Calculated properties

We ran the study of doping limits (r²SCAN, against HSE06's band edges) on Ga8SbAs7 (F-43m) and found that its n-type pinning energy below the CBM is -0.55 eV and its E_pin(p-type) − E_VBM is -0.77 eV.

When Ge3As2P (C2/m) is calculated with the study of doping limits (r²SCAN+rVV10, against HSE06's band edges), the n-type pinning energy below the CBM is 0.12 eV and the E_pin(p-type) − E_VBM is -0.36 eV.

We ran the study of doping limits (r²SCAN, against HSE06's band edges) on sodium monosilicide (NaSi) (C2/c, #15) and found that its n-type pinning energy below the CBM is -0.19 eV.

We ran the study of doping limits (r²SCAN+rVV10, against HSE06's band edges) on SrBi4S7 (Cm, #8) and found that its n-type pinning energy below the CBM is 0.28 eV and its E_pin(p-type) − E_VBM is 0.96 eV.

We ran the study of doping limits (r²SCAN, against HSE06's band edges) on In3GaO6 (Cm, #8) and found that its n-type pinning energy below the CBM is -1.79 eV.

When sodium metaantimonate (NaSbO3) (R-3c, #167) is calculated with the study of doping limits (r²SCAN, against HSE06's band edges), the n-type pinning energy below the CBM is -1.31 eV.

When Mg3Zn11O14 (P3) is calculated with the study of doping limits (r²SCAN+rVV10, against HSE06's band edges), the n-type pinning energy below the CBM is -1.52 eV and the E_pin(p-type) − E_VBM is -0.03 eV.

We ran the study of doping limits (r²SCAN+rVV10, against HSE06's band edges) on indium sesquiselenide (In2Se3) (I41/amd, #141) and found that its n-type pinning energy below the CBM is -0.65 eV and its E_pin(p-type) − E_VBM is 0.65 eV.